Calculations on the (1 0 0) cubic TiFeRhAl surface (F-43m, cubic) (outermost layer TiAl, subsurface FeRh, from the bulk band edges) with HSE06 hybrid DFT yield an electron affinity of 3.18 eV. Calculations on the (110) surface of Ni5O8 (C2/m) (ending in O over Ni, from the bulk band edges) with r2SCAN+U yield an electron affinity of 4.12 eV.